Calculated properties

GGA-PBEsol run on zinc blende AlN co-doped with 8.33% Zn and 8.33% Sn on the cation sites, zero external stress, random alloy modelled by one Al40Zn4Sn4N48 SQS (remark: not checked against measurements) finished: unit-cell parameter a = 4.437 angstrom
r2SCAN meta-GGA run on Sb in place of Si at the coincidence phase boundary where Si-terminated NiSi2(111) meets Si-terminated 3C-SiC(111), interfacial solute density of one atom per 1.13 nm², 9:13 surface cells in coincidence at 13.9°, SiC side strained by 2.9% and 2.9% (remark: this method missed its lab check; an idealized interface, with no sites tried inside the SiC; the conductor would break within itself first; includes a transfer of charge that parted faces wouldn't have) finished: Rice-Wang change in work of separation per solute atom, solute on the SiC fracture surface (negative if embrittling) = -2.65 eV, W_sep(segregated) − W_sep(clean) per unit area, solute on the SiC fracture surface = -0.38 J m⁻²
HSE06 hybrid DFT run on 4H-silicon carbide, Ir_C, 4H phase, k site of the C sublattice, net charge -1, with off-center relaxation of Ir (remark: from a small supercell, whose images affect the defect strongly) finished: on-site spring constant k_min of iridium in the most compliant direction = 24.9 eV/Å², intermediate principal on-site spring constant k_mid of iridium = 25.4 eV/Å², on-site spring constant k_max of iridium in the direction of greatest stiffness = 32.7 eV/Å²
RPBE ΔSCF on r2SCAN+rVV10 geometries run on bare (100) face of TiN, surface Ti atom (bonded to 5 N, and to Si of the adsorbate; 0.1 Å below the adsorbate-free surface's top heavy atom) beside intact adsorbed SiI4, coverage 0.86 × 10¹⁴ cm⁻² (remark: its lab check passed, but had no case like this; partly dissociated, with a bond stretched by over 18%; its calibration, in a metal, may not carry over; at best metastable, as a reacted form is lower) finished: Ti 2p3/2 binding energy (referenced to the Fermi level, calibrated to one measured line) = 454.63 eV
r2SCAN meta-GGA run on a-InZnO (In:Zn = 1:1), In atom (bonded to 6 O; 3.61 Å from the defect) at an O vacancy holding one H (charge +1; as H on metal; the missing O was bonded to 2 In and 2 Zn; nearest metals Zn at 1.9 Å, In at 2.1 Å, Zn at 2.6 Å, In at 3.0 Å and In at 3.6 Å) (remark: not checked against measurements; a learned potential made the glass; without the cell's charged background, about 0.2 eV higher per unit of positive charge; with the core hole its sign may differ) finished: In 1s binding energy shift in the initial-state approximation, relative to the In mean in the pristine film = -0.14 eV, ΔE_B(In 1s, initial state) with respect to the same site in the defect-free cell = -0.04 eV
r2SCAN+rVV10 run on (0001)-oriented wurtzite Al0.67Sc0.33N between shorted (111)-oriented platinum electrodes, 8 cation planes thick, ordered alloy with zigzag chains of the rarer cation, fcc Pt strained to fit the film, abrupt single-domain model, with Ti in place of the metal of the electrode's first plane at its top interface, polarized toward the top interface, at the interface that the polarization points away from (remark: not checked against measurements; an electrode reconstructed) finished: N(film)–Pt(electrode) contacts per unit interface area = 10.9 per nm², min. contact length (film N to electrode Pt) = 2.09 angstrom, mean interfacial bond length between film N and electrode Pt = 2.13 angstrom, Sc(film)–Pt(electrode) contacts per unit interface area = 14.5 per nm², min. contact length (film Sc to electrode Pt) = 2.64 angstrom, mean interfacial bond length between film Sc and electrode Pt = 3.30 angstrom
r2SCAN+rVV10 run on Si3N4 (amorphous, surface F: 4.3 nm⁻², surface NH: 4.3 nm⁻²), etch step (*N)2(*NH)SiF + HF(g) → (*N)(*NH)SiF2 + *NH (HF breaking the Si-N back bond (to *N)), 1.16 nm² slab cell, reaction at the Si with starting bonds of 1.59 Å to F and 1.69, 1.80 and 1.84 Å to N, of which the 1.80 Å one is cleaved (remark: one patch of a glass that a learned potential made; one site of one small amorphous model; the surface is metastable, as it has a lower form) finished: vacuum-referenced highest occupied eigenvalue of the slab prior to the step = -6.24 eV, lowest unoccupied orbital energy of the initial slab on the absolute vacuum scale = -2.20 eV, difference in outward supercell dipole between the transition state and the starting surface (TS minus surface) = -0.18 e Å, Hirshfeld (stockholder) charge of the reacting nitrogen atom in the activated complex = -0.28 e
r2SCAN meta-GGA run on ZnTe (zinc telluride), H_i, charge +1, C3v symmetry, local vibrational mode: the 2nd highest of 2, a bend or wag of H across its bonds to Te and Zn, 2-fold degenerate (remark: less sure, as it changed much with one k-point) finished: H→D isotope shift of the defect's harmonic vibrational frequency = -81.4 cm-1, harmonic H/D frequency ratio with the defect's H replaced by D = 1.338
HSE06 hybrid DFT run on C on Si's site near the interface of SiO2 on the polar faces of 4H-SiC, 5.2 Å into the amorphous SiO2 from interface 2, the C face, (000-1), of 4H-SiC against SiO2, at a site bonded to 4 O (remark: one site in one model; this method missed its lab check) finished: isotropic C-13 hyperfine parameter of the atom with the largest spin population, charge -1 = 531.9 MHz
RPBE//r2SCAN+rVV10 run on otherwise clean Si(001)-2×1, reaction SnCl3* → SnCl2* + Cl* (decomposition of an adsorbed fragment; the group's Cl moves to a surface Si atom that is three or more bonds from its site, and its Sn atom bonds to a surface Si atom that is three or more bonds from its site) at neighbouring atoms of two dimers in one row (Si-SnCl3 and Si-Cl), 2.36 nm² cell (remark: r2SCAN+rVV10 missed its lab check on barriers; a state with two lone dangling bonds may have a lower, spin-polarized form; the surface rearranged as it relaxed) finished: energy barrier = 0.34 eV, activation energy of the backward reaction = 0.39 eV
harmonic transition-state theory on r2SCAN+rVV10//rev-vdW-DF2 run on the reaction Rh(C2H4)2(acac)* → Rh(C2H4)(acac)* + C2H4* on Rh(211) precovered with 11.2 B per nm², 1.78 nm² cell, acac: acetylacetonate (remark: the same calculation in rev-vdW-DF2 missed its lab check on clean surfaces' barriers; DFT didn't follow the whole path; the slab's lower magnetic state isn't used; may be too fast, as any rise to the separated fragments isn't counted) finished: 200 °C forward rate constant, log10(k/s⁻¹) = 10.1, 300 °C forward rate constant, log10(k/s⁻¹) = 10.6, 400 °C forward rate constant, log10(k/s⁻¹) = 11.1, reactive sticking coefficient at 300 °C (log10) = 0.0
transition-state theory on r2SCAN+rVV10 run on (111) surface of germanium with one F atop every top-layer Ge atom, etch step (*Ge)2GeF2 + Cl2(g) → (*Ge)GeClF2 + *GeCl (Cl2 breaking the Ge-Ge back bond; once the site has reacted with 1 F2), in-plane supercell area: 1.25 nm2 (remark: this method missed its lab check on barriers; a lower path may exist; an adsorbed atom starts beneath the surface) finished: log10 of the rate in s⁻¹ at which a free site reacts over the barrier with the gas at 1 Torr, 25 °C = -5.2, log10 of the rate in s⁻¹ at which a free site reacts over the barrier with the gas at 1 Torr, 250 °C = -1.9, log10 of the rate in s⁻¹ at which a free site reacts over the barrier with the gas at 1 Torr, 600 °C = 0.0, log10 of the kinetic constant in s⁻¹ for the adsorbed molecule passing over the barrier at 25 °C = 1.0, log10 of the kinetic constant in s⁻¹ for the adsorbed molecule passing over the barrier at 250 °C = 5.8, log10 of the kinetic constant in s⁻¹ for the adsorbed molecule passing over the barrier at 600 °C = 8.3
DD-r2SCAN + one-dimensional multiphonon theory with HSE06 coupling run on α-alumina (R-3c, No. 167), Ta_i, total spin moment of 2 μB in the -1 charge state and 1 μB in the -2 charge state, with a metastable structure in the -2 charge state (remark: one charge is never the lowest (negative U); the spin is unsure; other routes probably dominate; such values missed their lab check badly, and real capture can be far faster) finished: electron-capture cross section of the -1 charge state at 300 K, direct multiphonon process = 5e-20 cm²
ωB97M-V/C-PCM//B3LYP-D4 run on NH4⁺-assisted Si–O cleavage by aqueous HF2⁻ in the Si(OSiH3)(OH)F-OSiH3 model of SiO2, associative route in 1 M pre-associated etchant with 3 extra explicit solvent waters, an alternative to the lowest-lying route located (remark: this method missed its lab check) finished: overall free-energy barrier ΔG‡ (25 °C, largest climb from the reactants or any earlier minimum) = 49.7 kJ/mol
ωB97X-D3(BJ) run on gas-phase abstraction MoH2(EtCp)2 + H → MoH2(cyclo[C(CH2CH2)CHCHCHCH])(EtCp) + H2 finished: r(C–H) of the reacting bond in the first reactant = 1.10 angstrom, Mayer bond order of the reacting C-H bond in the first reactant = 0.97, Hirshfeld atomic charge on molybdenum in reactant 1 = 0.35 e, reaction-centre C charge in the first reactant by Hirshfeld partitioning = -0.12 e
TASK on r2SCAN geometries run on cubic SiC (3C, F-43m) with 6.25% of the silicon atoms replaced by vanadium (3.0×10²¹ cm⁻³), periodically repeated neutral impurity with -42m point symmetry, at the pure host's r2SCAN lattice constants, SOC not included (remark: not checked against measurements; another form is close in energy, and other methods may prefer it) finished: mean energy of the lowest V d resonance in the majority spin channel of the conduction band relative to the VBM = 2.82 eV, bottom of the lowest majority-spin V d level in the conduction band, above the valence band edge = 2.07 eV, top of the lowest vanadium d level, majority spin, in the conduction band, above the valence band edge = 3.65 eV, occupation of the lowest majority-spin V d state in the CB = 0.0 %, fraction on V of the lowest V d level in the majority-spin conduction band = 66 %